Simulation summary

transition state of the gas-phase oxidative addition Cu(hfac) + N2H4 → Cu(hfac)(NH2)2, singlet path; hfac: hexafluoroacetylacetonate; ωB97X-D3(BJ) (remark: spin-contaminated); length of the breaking N–N bond 1.96 Å; Mayer bond order of the breaking N-N bond 0.59; bond-forming Cu···N distance 1.90 Å